formula & space group & system & functional & remark & relative energy vs. the P3m1 ordering with 25% heteroatomic pairs [meV atom⁻¹] \\
\hline
Mg3Zn5O8 & P3m1 & P3m1 order with 12% unlike pairs & DFT (PBE) & doubtful: it includes the strain energy of another functional's geometry & 1.099 \\
C$_2$SiTi & P6$_3$mc & - & rev-vdW-DF2 & doubtful: it includes the strain energy of another functional's geometry & 55.89 \\
AlGaN$_2$ & P3m1 & P3m1-type order, 38% pairs of dissimilar atoms & DFT (PBE) & - & 0.554 \\
AlInN$_2$ & P3m1 & P3m1-type order, 38% pairs of dissimilar atoms & PET-OMat-S (machine-learned potential) & - & 0.143 \\
C$_2$SiSn & P3m1 & P3m1-type order, 12% pairs of dissimilar atoms & PET-OMAD-S+D3(BJ) (machine-learned potential) & - & 3.303 \\
Ga$_4$SSe$_2$Te & P3m1 & P3m1-type order, 12% pairs of dissimilar atoms & PBE+D4 & doubtful: it includes the strain energy of another functional's geometry & 0.486 \\
In$_2$PSb & P3m1 & P3m1-type order, 38% pairs of dissimilar atoms & revPBE & doubtful: it includes the strain energy of another functional's geometry & 2.320 \\
GaInN$_2$ & P3m1 & P3m1-type order, 50% pairs of dissimilar atoms & PBEsol+D3(BJ) & doubtful: it includes the strain energy of another functional's geometry & 0.317 \\
Al$_4$S$_2$SeTe & P3m1 & P3m1-type order, 12% pairs of dissimilar atoms & PBE+D3(BJ) & - & -0.133 \\